## Zr<sub>3</sub>VN<sub>4</sub> in Pm-3m
r²SCAN results
remark: not the ground state
magnetic moment: 0.3 Bohr magnetons per atom